## Co5PtS8 (F-43m), (111) surface, ending in half a plane of Co over Pt and, on the other side, ending in half a plane of Co over Co and 3 S
DFT (r2SCAN) results
averaged surface energy E$_{surf}$: 1.08 J/m2
mean surface stress (f$_{xx}$ + f$_{yy}$)/2 (tension positive): -0.1 N/m